First-principles data

hexagonal Cs$_{2}$Ga$_{18}$Se$_{19}$ in P-6 was studied in r2SCAN, where its electronic dielectric constant equals 5.01. Within r2SCAN, tetragonal Cs$_{2}$F$_{15}$Hf$_{2}$Ta in P4/m is found to have an electronic dielectric constant of 1.81, a lowest Γ-point optical vibrational wavenumber of -21 cm⁻¹ and a highest Γ-point phonon frequency including LO–TO splitting of 705 cm⁻¹. Within r2SCAN, monoclinic O$_{5}$SSi in C2/c is found to have an electronic dielectric constant of 2.85. Within r2SCAN, hexagonal Cs$_{2}$Mo$_{3}$O$_{12}$Se in P6$_{3}$ is found to have an electronic dielectric constant of 4.01, a lowest Γ-point optical vibrational wavenumber of 25 cm⁻¹, a highest Γ-point phonon frequency including LO–TO splitting of 979 cm⁻¹ and an average frequency ω$_{avg}$ of the polar lattice vibrations of 90 cm⁻¹. tetragonal F$_{7}$Lu$_{2}$Rb in I-4m2 was studied in r2SCAN, where its electronic dielectric constant equals 2.06, its lowest Γ-point optical vibrational wavenumber equals -30 cm⁻¹ and its highest Γ-point phonon frequency including LO–TO splitting equals 562 cm⁻¹. Within r2SCAN, monoclinic SiP$_{2}$O$_{7}$ (silicon pyrophosphate) in P2$_{1}$/c is found to have an electronic dielectric constant of 2.91, a wavenumber of the softest optical phonon of 159 cm⁻¹, a highest Γ-point phonon frequency including LO–TO splitting of 1309 cm⁻¹ and an inverse effective dielectric constant (1/ε$_{∞}$ − 1/ε_0) of 0.220. triclinic B$_{2}$F$_{4}$O$_{2}$Pb in P1 was studied in r2SCAN, where its electronic dielectric constant equals 2.63, its lowest Γ-point optical vibrational wavenumber equals 65 cm⁻¹, its highest Γ-point phonon frequency including LO–TO splitting equals 1296 cm⁻¹ and its average frequency ω$_{avg}$ of the polar lattice vibrations equals 98 cm⁻¹. rhombohedral I$_{2}$KNaO$_{6}$ in R3 was studied in r2SCAN, where its electronic dielectric constant equals 3.19, its lowest Γ-point optical vibrational wavenumber equals 65 cm⁻¹, its highest Γ-point phonon frequency including LO–TO splitting equals 818 cm⁻¹ and its average frequency ω$_{avg}$ of the polar lattice vibrations equals 99 cm⁻¹. rhombohedral AsLi$_{2}$SbTe$_{4}$ in R-3m was studied in r2SCAN, where its electronic dielectric constant equals 18.92. Within r2SCAN, tetragonal F$_{2}$OPb$_{2}$ in P4$_{2}$/mcm is found to have an electronic dielectric constant of 3.68, a wavenumber of the softest optical phonon of 65 cm⁻¹ and a highest Γ-point phonon frequency including LO–TO splitting of 452 cm⁻¹. Within r2SCAN, tetragonal ClLuO$_{3}$Zr in P4/nmm is found to have an electronic dielectric constant of 4.41. Within r2SCAN, monoclinic Bi$_{2}$HgO$_{4}$ in C2/m is found to have an electronic dielectric constant of 5.34. Rb3LuGe3O9 in P1 was studied in r2SCAN, where its electronic dielectric constant equals 2.84, its lowest Γ-point optical vibrational wavenumber equals 24 cm⁻¹ and its highest Γ-point phonon frequency including LO–TO splitting equals 841 cm⁻¹. Within r2SCAN, monoclinic Al$_{2}$Be$_{3}$F$_{14}$Na$_{2}$ in P2$_{1}$/m is found to have an electronic dielectric constant of 1.68. Within r2SCAN, HgAlS2 in P21/c is found to have an electronic dielectric constant of 6.18. Within r2SCAN, hexagonal Br$_{6}$CaPb$_{2}$ in P-62m is found to have an electronic dielectric constant of 5.60.